DFT results

We ran r²SCAN on HSE06 geometries on interstitial W in 4H-SiC [P63mc] (4H polytype, charge +3, spin 1/2, about Cs symmetry, nucleus: Si with 3 C at 1.75 to 1.91 Å and 1 W at 2.25 Å, 2.25 Å from the atom with the most spin) (remark: the isotropic part lacks core polarization) and found that its ²⁹Si isotropic hyperfine coupling constant is 8.39 MHz and its anisotropic part b of the silicon-29 hyperfine interaction (where A∥ = a + 2b) is 0.95 MHz.